| crystal | space group | theory | remark | formation energy [eV per atom] |
|---|---|---|---|---|
| cubic Hf₃Sb | Pm3̄m | DFT (LDA) | - | -0.31 |
| tetragonal Ga₂LuPd₂ | I4/mmm | OFR2 | doubtful: it includes the strain energy of another functional's geometry | -0.72 |
| rhombohedral AgAsBa₂ | R3m | PET-OMat-S (machine-learned potential) | - | -0.69 |
| monoclinic BaSi₁₆Sr₇ | Pm | DFT-PBEsol | - | -0.36 |
| Sn4S3Se | C2/m | DFT-PBEsol | - | -0.46 |
| tetragonal GaTa₈ | I4/mmm | DFT-r2SCAN | - | -0.06 |
| rhombohedral Br₆Cu₂W | R3̄ | DFT (LDA) | doubtful: it includes the strain energy of another functional's geometry | -0.52 |
| Cs2Na2HfSe3S | P1 | DFT-r2SCAN | - | -1.51 |
| Ta2W4Ti | R-3m | DFT (LDA) | doubtful: it includes the strain energy of another functional's geometry | -0.04 |
| monoclinic Na₂S₄SnZr | P2/m | rSCAN | doubtful: it includes the strain energy of another functional's geometry | -1.38 |
| monoclinic Bi₃ScSe₂Te₄ | Pm | optB88-vdW | doubtful: it includes the strain energy of another functional's geometry | -0.57 |
| MoV2N | C2/m | DFT-PBEsol | - | -0.68 |